Computed values

Ag2C6CuK3 (C2/m) / PBEsol (remark: doubtful: it relaxed to a cell whose proportions differ from the given one's by over 8%) / mean high-frequency relative permittivity: 3.673 / orientationally averaged refractive index in the long-wavelength limit: 1.917
O2Sr (Cmcm), +2.25% [001] uniaxial strain, lateral dimensions fixed / LDA / mean high-frequency relative permittivity: 2.871 / orientationally averaged refractive index in the long-wavelength limit: 1.694
Br6CdGeLi2 (R3) / LDA / mean high-frequency relative permittivity: 4.940 / orientationally averaged refractive index in the long-wavelength limit: 2.223 / double refraction (n_e − n_o): 0.023
half-Heusler BiRhZr, (001) biaxial strain, ε_∥ = +2%, ε_⊥ = 0 / r2SCAN (remark: doubtful) / mean high-frequency relative permittivity: 18.11 / orientationally averaged refractive index in the long-wavelength limit: 4.255